First-principles data

1. Ag2Co2Ca3SrN2 (space group Fmmm, #69): DFT (PBEsol) average volume per atom 18.2 Å3/atom
2. Ti2P2O9 (space group P2_1/c, #14), under uniaxial strain of -1.6% in the [010] direction: MACE-MPA-0 (machine-learned potential) E(ε) − E(0) 0.849 meV per atom, uniaxial tensile stress (negative in compression) -1.048 GPa
3. β-PbO (space group Pbcm): GLLB-SC hole effective mass mh* harmonically averaged over directions 5.880 mₑ
4. Fe2Ba2LiN3 (space group C2/c, #15): SCAN+rVV10 largest single-site spin moment (m_max) 2.857 Bohr magnetons
5. Pt2NbLi (space group P4/mmm, #123): DFT-LDA (remark: doubtful) ⟨vF⟩ 5.434 10⁵ m/s
6. SrTe3 (space group P-42_1m, #113), under 0.5 GPa: r2SCANh theoretical lowest direct bandgap 1.587 eV
7. LiLa2FeO6 (space group R-3), -2% biaxial strain in the (11-20) plane: DFT (PBEsol) (remark: not the ground state; doubtful) hole effective mass mh* harmonically averaged over directions 1.101 mₑ
8. K2SnH5F (space group I4mm): DFT (PBEsol) median energy of optical transitions 6.855 eV, hole effective mass mh* harmonically averaged over directions 0.816 mₑ
9. CoRuAcO6 (space group P312, #149), -1% equibiaxial strain in (10-10): PET-OMat-S (machine-learned potential) average volume per atom 13.2 Å3/atom
10. C4H6N6O3 (space group C2/c): mBEEF (remark: doubtful) hole effective mass mh* harmonically averaged over directions 5.463 mₑ
11. antiperovskite SnY3C: DFT (PBEsol) average volume per atom 22.6 Å3/atom
12. CdZn4S3Se2 (space group I-4m2): MGGAC hole effective mass mh* harmonically averaged over directions 0.472 mₑ
13. FeBaS2O8 (space group P-3m1, #164): DFT (r2SCAN) total magnetic moment per atom 0.33 Bohr magnetons per atom
14. Cu4RbFr3 (space group Pmmm, #47), -0.5% equibiaxial strain in (001): hybrid DFT (HSE06) average volume per atom 43.2 Å3/atom
15. Pt5Mn (space group Cmmm, #65): DFT (r2SCAN) total magnetic moment per atom 0.84 Bohr magnetons per atom
16. In2AlCu3Rh6 (space group C2/m, #12): DFT (PBEsol) (remark: without LO-TO splitting) maximum zone-center phonon frequency (no LO-TO splitting) 350 1/cm
17. monoclinic calcium acetylide-II, lattice fixed to that of EuC2: HSE12s theoretical bandgap 3.79 eV
18. Ga4NP3 (space group P3m1, #156), under uniaxial strain of +2% in the [1-100] direction: DFT-LDA E(ε) − E(0) 2.716 meV per atom, uniaxial tensile stress (negative in compression) 2.533 GPa
19. TiNb2Ba3O9 (space group P-3m1, #164): PBEsol+DMFT long-time d-shell moment in the paramagnet (maximum over sites) 0.202 Bohr magnetons, instantaneous d-shell moment (maximum over sites) 1.458 Bohr magnetons, mass enhancement factor 1.247
20. Mo2Cr2C3 (space group C2/m), +1.5% uniaxial strain along [010]: DFT (PBEsol) density of electronic states g(E) within roughly 0.2 eV on either side of the Fermi level 0.672 states/eV per atom, E(ε) − E(0) 2.474 meV per atom, uniaxial tensile stress (negative in compression) 4.969 GPa
21. SnBa2OS3 (space group Immm, #71): DFT (PBEsol) average volume per atom 23.7 Å3/atom
22. ZrCdN2 (space group I4_1/amd, #141): PET-MAD-S 1.6 (machine-learned potential) stiffness matrix element C44 97.75 GPa, isotropic Poisson ratio (VRH) 0.290, isotropic aggregate VP 6.233 km s⁻¹, aggregate shear-wave velocity VS 3.391 km s⁻¹, Debye temperature from elastic constants 479.4 K
23. Mn2FePtNi8 (space group Cm), +1.6% biaxial strain in the (100) plane: HISS total magnetic moment per atom 1.44 Bohr magnetons per atom
24. WVHf2C4 (space group C2/m, #12): DFT-LDA theoretical bandgap 0.00 eV